Calculated properties

[r2SCAN] Mn3Ir [P63/mmc], (20-21) surface: vacuum work function = 4.42 eV
[r2SCAN] (210)-oriented FeGe2 surface [#225]: vacuum work function = 4.68 eV
[r2SCAN] (101)-oriented Y3SiH4 surface [#123]: vacuum work function = 2.99 eV
[r2SCAN] Co2Ga3 [P-3m1], (01-12) surface: vacuum work function = 4.67 eV
[r2SCAN] (01-12)-oriented NbTa2Zr6C2N7 surface [#166]: vacuum work function = 3.19 eV
[r2SCAN] V3O7 [I4/mmm], (110) surface: vacuum work function = 5.50 eV
[r2SCAN] (20-21)-oriented β-Nb2C surface: vacuum work function = 3.35 eV
[PBEsol] (01-13)-oriented Cr2NbC2 surface [#164], no spin: vacuum work function = 4.06 eV
[r2SCAN] (103)-oriented Th2Se3 surface [#137]: vacuum work function = 4.31 eV
[r2SCAN] (111)-oriented Ga2CuCo surface [#225]: vacuum work function = 4.45 eV
[r2SCAN] Mn2Ni2GaAs [P21/m], (111) surface: vacuum work function = 4.25 eV
[r2SCAN] (-112)-oriented Cr2Ti5C7 surface [#2]: vacuum work function = 4.22 eV
[r2SCAN] (10-11)-oriented ε-Fe2N surface: vacuum work function = 3.85 eV
[r2SCAN] (100)-oriented GaFe2Nd6 surface [#71]: vacuum work function = 2.75 eV
[r2SCAN] Mn2Fe5GaN8 [I4/mmm], (100) surface: vacuum work function = 5.04 eV
[r2SCAN] (221)-oriented AlNiNb6 surface [#200]: vacuum work function = 3.85 eV